Calculated properties

Compound & Case & Theory & Remark & Result \\
\hline
low-density a-InGaZnO4 model with ρ = 5.24 g·cm⁻³ & O atom (bonded to 1 In, 1 Ga and 1 Zn at 1.86 to 2.11 Å), non-defective cell, melt-quench realization 1 & r2SCAN with semicore states & such values missed their lab check; a learned potential made the glass & quadrupole coupling C_Q of ¹⁷O 4.76 MHz \\
amorphous SiO2 & reaction Si-O + HBr → Si-Br + H-O of one molecule with one Si-O bond, at one 1.6 Å bond picked as typical, with the attacked Si bonded to 4 O, and the leaving O to 2 Si at an angle of 165° to the bond, in the product & r2SCAN+rVV10 & a learned potential made the glass; the attacked bond doesn't fully break & distance from the attacked Si to the leaving O 1.86 Å; distance from the attacked Si to the molecule's Br 2.42 Å; distance from the molecule's Br to the transferred H 3.85 Å; distance from the leaving O to the transferred H 0.99 Å \\